{"formula": "monoclinic barium iridium oxide Ba3IrO6", "sg": "C2/m", "xc": "PBEsol", "formation energy from the elements [eV/atom]": -2.11}
{"formula": "Zr2PtNiGe2", "sg": "R3m", "xc": "r2SCAN", "formation energy from the elements [eV/atom]": -0.98}
{"formula": "trigonal Mg2Cd2SSe3", "sg": "P3m1", "xc": "r2SCAN", "formation energy from the elements [eV/atom]": -1.13}
{"formula": "KAlSeTe", "sg": "P2221", "xc": "LAK", "remark": "doubtful: it includes the strain energy of another functional's geometry", "formation energy from the elements [eV/atom]": -1.05}